Simulation summary

Task: estimate the MACE-MPA-0 (machine-learned potential) result for a neutral vacancy on the Ge sublattice (VGe) in YLuGe2O7 (space group #5) (supercell size: 33 atoms, reference: pure elements).
Answer: defect formation enthalpy ΔH_f 11.63 eV

Task: estimate the DFT-HSE06 result for a neutral Al vacancy (site 1 of 3) in Sc4Al3N7 (space group Cm) (42-atom cell, from the pure elements) (remark: doubtful: it includes the strain energy of another functional's geometry).
Answer: defect formation enthalpy ΔH_f 9.25 eV

Q: What does r2SCAN+rVV10 give for a neutral vacancy on the Nb sublattice (VNb) (site 4 of 5) in Nb14WFe (space group #123) (supercell size: 32 atoms, reference: pure elements) (remark: doubtful: it includes the strain energy of another functional's geometry)?
A: The defect formation enthalpy ΔH_f is 2.67 eV.

Task: estimate the PET-OMAD-S (machine-learned potential) result for a neutral Y-on-Pd antisite (3-fold site) in Y2Pd6P3 (space group P31m) (33-atom cell, from the pure elements).
Answer: defect formation enthalpy ΔH_f 0.10 eV

Task: estimate the DFT-HSE06 result for a neutral Nb vacancy (site 1 of 3) in Nb3WV2C6 (space group Pm) (24-atom cell, from the pure elements) (remark: doubtful: it includes the strain energy of another functional's geometry).
Answer: defect formation enthalpy ΔH_f 4.79 eV

Q: What does DFT-r2SCAN give for neutral vanadium on the Ge site (next to 5 Ge, 3 Mo and 2 V) in V2MoGe6 (space group #21) (supercell size: 36 atoms, reference: pure elements)?
A: The defect formation enthalpy ΔH_f is 0.37 eV.

Q: What does DFT-HSE06 give for a neutral vacancy on the Bi sublattice (VBi) in Cs2Lu2Bi2S (space group #139) (supercell size: 35 atoms, reference: pure elements) (remark: doubtful: it includes the strain energy of another functional's geometry)?
A: The defect formation enthalpy ΔH_f is 2.54 eV.

Task: estimate the r2SCAN+D3(BJ)-ATM result for a neutral Mo vacancy (site 2 of 2) in WMoS3Se (space group Imm2) (24-atom cell, from the pure elements).
Answer: defect formation enthalpy ΔH_f 7.06 eV

Q: What does r2SCAN+SOC give for a neutral vacancy on the Ga sublattice (VGa) (4-fold site) in Ba2Au4Ga3Sn (space group #115) (supercell size: 30 atoms, reference: pure elements) (remark: doubtful: it includes the strain energy of another functional's geometry)?
A: The defect formation enthalpy ΔH_f is 0.47 eV.

Task: estimate the DFT-r2SCAN result for a neutral C interstitial defect (C_i) in Mg3Y3IrAgCu (space group #143) (supercell size: 27 atoms, reference: pure elements).
Answer: defect formation enthalpy ΔH_f 0.38 eV

Q: What does r2SCAN+D3(BJ)+SOC give for a neutral vacancy on the Ag sublattice (VAg) in Mo5Ag2 (space group #139) (supercell size: 35 atoms, chemical potential limit: Ag-rich) (remark: doubtful: it includes the strain energy of another functional's geometry)?
A: The defect formation enthalpy ΔH_f is 0.85 eV.

Task: estimate the DFT-HSE06 result for a neutral vacancy on the Al sublattice (VAl) (site 3 of 4) in NbMoCoAl9 (space group #149) (supercell size: 36 atoms, reference: pure elements) (remark: doubtful: it includes the strain energy of another functional's geometry).
Answer: defect formation enthalpy ΔH_f -0.19 eV